{"formula": "copper aluminum dioxide (CuAlO2)", "sg": "R-3m", "xc": "SevenNet-0 (machine-learned potential)", "lowest optical-branch frequency at the BZ center (negative for an imaginary mode) [cm-1]": -118.9}
{"formula": "In4Ag2LiNaS8", "sg": "C2", "xc": "DFT (PBEsol)", "lattice parameter a [Å]": 8.311, "b lattice parameter [Å]": 11.17, "c [Å]": 8.320, "volumetric mass density [g cm⁻³]": 4.133, "average nearest-neighbor distance ⟨dNN⟩ [Å]": 2.481, "β (conventional cell) [°]": 90.03}
{"formula": "GaIn3Se4", "sg": "P3m1", "case": "uniaxial strain ∥ [1-100]: -0.75%", "xc": "PBE+D3(BJ)", "volume per atom [Å^3/atom]": 28.1}
{"formula": "ZnCoCs6Cl10", "sg": "I-42m", "case": "uniaxial strain ∥ [110]: -1.6%", "xc": "DFT (PBEsol)", "lattice parameter a [Å]": 9.053, "c [Å]": 14.40, "volumetric mass density [g cm⁻³]": 3.591, "average nearest-neighbor distance ⟨dNN⟩ [Å]": 2.764, "minimum first-shell coordination distance d_min of Cl [Å]": 2.219, "longest center-to-vertex distance in the Cl coordination polyhedron [Å]": 3.601}
{"formula": "VNb3C2", "sg": "P3m1", "case": "[1-100], [11-20] shear strain component = +3%", "xc": "MACE-MPA-0 (machine-learned potential)", "remark": "without LO-TO splitting", "top zone-centre optical mode [cm-1]": 574}
{"formula": "Hg2AsI", "sg": "R3m", "xc": "r²SCAN+D3(BJ)", "density of states within about 0.2 eV of the Fermi energy [states/eV per atom]": 0.061}
{"formula": "Cr2NaK3O8", "sg": "P-3m1", "xc": "DFT (PBE)", "lowest optical-branch frequency at the BZ center (negative for an imaginary mode) [cm-1]": 28.94, "average ε∞": 2.725, "long-wavelength refractive index n∞ averaged over polarisation directions": 1.651, "linear birefringence (e-ray index minus o-ray index)": 0.011, "measured": "refractive index 1.7361 (hexagonal, at 589 nm, along c)"}
{"formula": "AlTaO4", "sg": "I41md", "case": "+3% biaxial strain in the (001) plane", "xc": "DFT (PBE)", "εzz (z normal to the (001) plane) [%]": -1.643}
{"formula": "W3TaSe8", "sg": "Pmm2", "case": "(010) plane strained biaxially by -1.5%", "xc": "PBE+D3(BJ)", "longest center-to-vertex distance in the Se coordination polyhedron [Å]": 2.568, "εzz (z normal to the (010) plane) [%]": 0.563}
{"formula": "CrThSe3", "sg": "Cmcm", "xc": "hybrid DFT (HSE06)", "largest single-site spin moment (m_max) [μB]": 3.385}
{"formula": "calcite lutetium orthoborate", "xc": "PBE+D3(BJ)", "computed lowest direct bandgap [eV]": 5.550}
{"formula": "InAu", "sg": "P4/mmm", "case": "P4/mmm symmetry prior to optimization", "xc": "DFT (PBE)", "elastic Debye temperature θD [K]": 94.97}
{"formula": "SnGe2O6", "sg": "P1", "case": "P1 ordering, 67% unlike pairs", "xc": "MACE-MPA-0 (machine-learned potential)", "volume per atom [Å^3/atom]": 15.7}
{"formula": "BAlP2", "sg": "P-4m2", "case": "+3% shear strain between [110] and [001]", "xc": "PET-OMat-S (machine-learned potential)", "total energy per atom referenced to zero strain [meV atom⁻¹]": 4.032, "τ_shear [GPa]": 2.653}
{"formula": "GaPtCa", "sg": "Pnma", "case": "uniaxial strain ∥ [100]: -1%", "xc": "PET-OMat-S (machine-learned potential)", "total energy per atom referenced to zero strain [meV atom⁻¹]": 0.462, "uniaxial stress σ (positive in tension) [GPa]": -0.704}
{"formula": "HgCdBr4", "case": "nanosheet, uniaxially strained in-plane by +3.2%, normal to a shortest lattice vector, remaining dimensions unchanged", "xc": "CHGNet 0.3.0 (machine-learned potential)", "remark": "doubtful: it relaxed to a cell whose proportions differ from the given one's by over 8%", "total energy per atom referenced to zero strain [meV atom⁻¹]": 0.745, "in-plane uniaxial stress (+ tensile, − compressive) [N/m]": 0.137}